According to LDA, the (0 1 0) face of Ta-W-Mo compound TaWMo (Fmm2, orthorhombic) (slab thickness = 6.9 Å) has a work function φ of 4.64 eV.

At the PBE level, the (0 0 1) face of RuNiGeSi (P2_1/m, monoclinic) (slab thickness = 6.5 Å) shows a D(E) averaged from about 0.2 eV below to about 0.2 eV above E_F of 0.454 states/eV per atom.

At the MACE-MPA-0 (machine-learned potential) level, InGaScAlO6 (R3) shows a modulus of rigidity (Hill average) of 80.62 GPa, a VRH-averaged elastic modulus E of 210.8 GPa, an elastic constant C11 of 312.0 GPa, an elastic constant C12 of 144.8 GPa, an elastic constant C13 of 109.3 GPa and an elastic constant C33 of 297.7 GPa.

At the r2SCAN level, Ga substituting for Sn (site 2 of 3) in HfSn3O8 (Pmmm) (1 in 6) shows a lattice parameter along the a axis of 3.179 Å, a cell length b of 6.725 Å, a length of lattice vector c of 6.767 Å, an average nearest-neighbor distance at the 6-coordinate dopant site of 2.012 Å and a relative variation of the volume per atom of -1.404 %.

According to CHGNet 0.3.0+D3(BJ) (machine-learned potential), BiSbTe3 (C2/m, monoclinic) has a V/N of 32.7 A^3/atom.

At the PBEsol level, a neutral sodium-site vacancy (11-fold site) in Na6GeSe (P-6m2, hexagonal) (24-atom supercell, referenced to the pure elements) shows a ΔE_f of 0.03 eV.

According to rev-vdW-DF2, chromium substituting for platinum in 1T-platinum(IV) selenide (1 out of 9) has a D(E) averaged from about 0.4 eV below to about 0.4 eV above E_F of 0.251 states/eV per atom, a spin polarization around the Fermi energy of 7.18 %, a total spin magnetic moment of the cell of 2.866 μ_B and a highest spin moment of any atom of 2.726 μ_B.

At the PBEsol level, Cu4InGa3O8 (P-3m1) shows a modulus of rigidity (Hill average) of 51.97 GPa, a VRH-averaged elastic modulus E of 140.3 GPa, an elastic constant C11 of 210.9 GPa and an elastic constant C12 of 86.84 GPa.